HSE06 (relaxed in HSE06) run on Cl occupying the oxygen site in a-InGaZnO4, O site originally coordinated by Zn (1.91 Å) and three In (2.16, 2.16, 2.29 Å), EF at the CBM, referenced to ½Cl2 and ½O2 (remark: a learned potential made the glass; not checked against measurements; one site in one model) finished: formation energy (charge +1) = 2.70 eV, formation energy (charge -1) = 4.39 eV
optB88-vdW//rev-vdW-DF2 run on splitting of surface-bound SiIN(C(CH3)(NCH3))(CH3) into surface-bound SiN(C(CH3)(NCH3))(CH3) and one I adatom on the IrSi(011) slab terminated by silicon (bulk cell edges b < a < c) (remark: not checked against measurements) finished: reaction energy (each species adsorbed separately) = -0.05 eV
transition-state theory on rev-vdW-DF2//r2SCAN+rVV10 run on amorphous TiO2 surface bearing 4.1 OH groups per nm², tetrakis(dimethylamido)titanium adsorbed on a full inhibitor layer of bis(dimethylamino)dimethylsilane (bound by SiMe2(NMe2)2 + H* → SiC4H12N* + C2H7N; 2.0 per nm²), less one molecule per cell,, 1.46 nm² supercell (remark: not checked against measurements; one patch of a glass that a learned potential made; with estimated vibrations) finished: log10 of the rate constant of molecular desorption in s⁻¹ (150 °C) = 12.0
ωB97M-V//ωB97X-D3(BJ) run on gas-phase dissociation IrCp(CO)(py) → IrCp(py) + CO, py: pyridine (remark: not checked against measurements; far from the other functionals) finished: bond dissociation energy at 0 K = 1.01 eV
ωB97M-V//ωB97X-D3(BJ) run on gaseous MoCl4(NMe2)⁺, cation of: tetrachloro(dimethylamido)molybdenum finished: ground-state spin multiplicity = 1
RPBE on rescaled PBEsol geometries run on cubic molybdenum (Mo) (No. 229), tungsten as a solute on the (110) face, referenced to substitutional W on a mid-terrace Mo site in the topmost layer, unreconstructed stepped (5 4 -1) with 11.5 Å terraces and step edges parallel to [1-11], one W every 8.1 Å along the step direction (remark: not checked against measurements) finished: site energy (in place of a step-edge Mo atom) = 0.14 eV, site energy (in place of a top-layer Mo atom at the step's foot) = -0.13 eV, site energy (attached to the step as an adatom, with the extra Mo atom at the bulk's energy) = 0.89 eV, site energy (as an adatom on the terrace, with the extra Mo atom at the bulk's energy) = 1.54 eV
HSE06-D3(BJ)//r2SCAN+rVV10 run on a-Si3N4 slab terminated by NH2 (4.3 nm⁻²) and NH (4.3 nm⁻²), dimethylbis(methylcyclopentadienyl)hafnium adsorbed on a full inhibitor layer of acetylacetone (enol) (bound by Hacac + NH2* → C5H7O2* + NH3; 3.4 per nm²), less one molecule per cell,, 1.16 nm² supercell (remark: not checked against measurements; one patch of a glass that a learned potential made; the slab has a lower form) finished: molecular adsorption energy (negative if bound) = -0.93 eV
LAK run on RuSb (Pnma), r2SCAN structure, axes b < a < c finished: mean Fermi velocity = 3.77 ×10⁵ m/s
HISS run on regular Si-Si bond with added S near the interface of nitrided SiO2 on Si(001), z = 1.2 Å into Si, with z = 0 at interface 1 (remark: one site in one model; not checked against measurements) finished: passivation reaction energy (negative if exothermic) exchanging atoms with orthorhombic S8 (Fermi level at mid-gap of Si) = -0.49 eV, passivation reaction energy (negative if exothermic) from H2S, releasing H2 (Fermi level at mid-gap of Si) = 0.00 eV
r2SCAN-D4//ωB97X-D3(BJ) run on reaction Sb(NH2)(g) + e⁻ → Sb⁺(g) + NH2⁻(g) + e⁻ (remark: not checked against measurements; a ground state's spin is unsure; an atom's spin-orbit lowering may be too small) finished: thermochemical threshold energy at 0 K = 10.63 eV
PBE0-D3(BJ)//ωB97X-D3(BJ) run on intermediate in the insertion Al(CH3)2Cl(g) + SiH2(g) → Al(SiH2Cl)(CH3)2(g), 2S+1 = 1, both reactant-side and product-side bonds present (remark: not checked against measurements) finished: enthalpy at 298 K relative to the separated reactants = -163.6 kJ/mol
r2SCAN + defect scattering theory run on tetragonal tantalum trialuminide (Al3Ta) (No. 139), Al-on-Ta antisite, D0_22 structure (remark: not checked against measurements; only the initial slope, as a whole at.% may add far less; may not be converged with the cell's size; spin-orbit coupling would change it) finished: residual resistivity in the dilute limit (averaged over directions) = 178 μΩ cm per at.%, residual resistivity in the dilute limit (along a) = 197 μΩ cm per at.%, residual resistivity in the dilute limit (along c) = 139 μΩ cm per at.%
transition-state theory on ωB97M-V//r2SCAN+rVV10 run on amorphous Al2O3 surface bearing 7.2 OH groups per nm², reaction OH* + phenol → OPh* + H2O, 1.11 nm² supercell, gas pressure 10 Pa (remark: r2SCAN+rVV10 missed its lab check on sticking probabilities; one patch of a glass that a learned potential made; the slab has a lower form) finished: log10 of the reverse rate constant in s⁻¹ (250 °C) = 10.4, log10 of the reaction probability per collision (250 °C) = -1.4
ωB97M-V//ωB97X-D3(BJ) run on gaseous WCl5(SH), name: pentachloro(sulfanyl)tungsten (remark: not checked against measurements; far from the other functionals) finished: vertical electron affinity = 3.98 eV, adiabatic electron affinity = 4.31 eV, anion vertical detachment energy = 4.52 eV
rev-vdW-DF2 run on CH2CH(CH)O(ads) on Pt(111) (remark: some starts fell apart, so it may be short-lived) finished: shortest bond from adsorbate C to surface Pt = 2.02 Å, shortest bond from adsorbate O to surface Pt = 1.99 Å, longest C-H bond length within the adsorbate = 1.11 Å, longest C-C bond length within the adsorbate = 1.55 Å, C-O bond length within the adsorbate = 1.40 Å
r2SCAN + Boltzmann transport with a constant relaxation time run on SnNbS2 (P63/mmc), r2SCAN structure (remark: this method missed its lab check on Hall coefficients for a constant mean free path; the mean Hall coefficient's sign depends on the scattering that is assumed; so anisotropic that a polycrystal's value can lie far from the mean) finished: ordinary weak-field Hall coefficient at 295 K (negative if electron-like) (field along a) = 1.56 ×10⁻¹⁰ m³/C, ordinary weak-field Hall coefficient at 295 K (negative if electron-like) (field along c) = -0.203 ×10⁻¹⁰ m³/C, ordinary weak-field Hall coefficient at 295 K (negative if electron-like) (averaged over directions) = 0.970 ×10⁻¹⁰ m³/C